formula & case & functional & remark & result \\
\hline
amorphous InGaZnO4 (cooled at 270 K/ps) & In atom (bonded to 6 O; 3.57 Å from the defect) at interstitial H (charge -1; as H on metal; nearest metals Zn at 1.7 Å, In at 1.8 Å, Ga at 3.0 Å, Zn at 3.0 Å and Ga at 3.5 Å) & r2SCAN meta-GGA & such values missed their lab check, which had only other elements; a learned potential made the glass; usually not the lowest form at this charge & nuclear quadrupole interaction constant C_Q(¹¹⁵In) 228 MHz; asymmetry parameter of the nuclear quadrupole interaction 0.52 \\
initially clean Si(111)-(2×2) adatom–rest-atom surface after adsorption of 2.6 H atoms per nm² & reaction 1/2 H2(g) → H(surface), surface unit cell of 1.53 nm² & HSE06//r2SCAN+rVV10 & r2SCAN+rVV10 missed its lab check on metals; a rebuilt layer, which a real surface needn't reach & mean ΔE$_{rxn}$ from zero up to this coverage -1.12 eV; coverage-averaged reaction energy, 1.3 nm⁻² → this coverage -1.25 eV \\